First-principles data

Calculations on Au5Tl (P6/mmm) with r²SCAN yield a cell volume per atom of 21 Å3/atom.

With r²SCAN, we obtain for hexagonal Pt2Si3 (P6_3/mmc) a formation enthalpy of -0.5 eV atom⁻¹.

With r²SCAN, we obtain for Ba3VO6 (P-1) a maximum local moment m_max of 0.85 Bohr magnetons, a μ0M of 0.04 T and an absolute value of the spin polarization at EF of 14 %.

With r²SCAN, we obtain for hexagonal S3SbSc4 (P6_3/mmc) a product of bulk resistivity and electron mean free path of 17.8 10⁻¹⁶ Ω m², a resistivity–mean free path product along the most favorable axis of 13.1 10⁻¹⁶ Ω m², a (ρλ)_max (worst axis) of 62.3 10⁻¹⁶ Ω m² and a signed spin polarisation of the current (majority +, minority −) of 0.00 %.

With G₀W₀@r2SCAN, we obtain for orthorhombic F6KLiTi (Pnma) a calculated difference between the direct and fundamental G0W0 band gaps without excitonic effects of 0.00 eV.

Calculations on the (021) surface plane of orthorhombic MgOZr3 (Cmcm) with r²SCAN yield a surface energy per unit area of 1.6 J/m2.

Calculations on Li2CaI4 (P4122) with r²SCAN yield a cell volume per atom of 35 Å3/atom.

With isotropic Eliashberg theory in r2SCAN, we obtain for AlTi4N3 (P63/mmc) a Tc (iso. Eliashberg, r2SCAN) of 0.0 K.

With r²SCAN, we obtain for the (131) surface of Zr2Ru5Si3 (Cmc21) a surface energy per unit area of 2.4 J/m2.

With r2SCAN+rVV10, we obtain for rhombohedral Ag3BiTe3 (R-3) a theoretical density of 7.80 g/cm3, a signed distance to the hull of all other phases (positive above) of 35 meV/atom and a cohesive energy of 2.91 eV atom⁻¹.

With r²SCAN, we obtain for tetragonal Al4Fe5Si (P4/mmm) a cell volume per atom of 12 Å3/atom.

With r²SCAN, we obtain for monoclinic BiO2Rb (C2/c) a bulk modulus of 28 GPa.

Calculations on hexagonal AlC2Cr3 (P6_3/mmc) with r2SCAN+DMFT at 600 K with a fixed double counting yield a proportion of states on the magnetic ions at the poorer edge of the DMFT band gap, defined as 0 if the gap is absent or set by a broad band of 0.00 %.

Calculations on tetragonal CaO2 (I4/mmm) with r²SCAN yield a formation enthalpy of -2.1 eV atom⁻¹. In the lab, it shows a formation enthalpy of -157.5 kcal/mol (CaC2 type, 298 K).

Calculations on half-Heusler NbCoSb (F-43m) with r²SCAN yield a theoretical density of 8.64 g/cm3, a signed distance to the hull of all other phases (positive above) of 159 meV/atom, a cohesive energy of 4.76 eV atom⁻¹ and a N(EF) of 1.14 per eV per atom. When NbCoSb (F-43m) is measured, the density is 8.866 g/cm³ (half-Heusler, polycrystal, from lattice constant, hot pressed at 1100 C, X-ray density).

With a photovoltaic cell's simulation (drift-diffusion, with HSE06's gap and AMSET on r2SCAN's bands), we obtain for AsSe2 (P21) a photovoltaic efficiency η in sunlight of 13.7 %, a FF under sunlight of 75 %, a Jsc/Pin under sunlight of 287 mA/W and an open-circuit voltage under solar illumination of 0.64 V.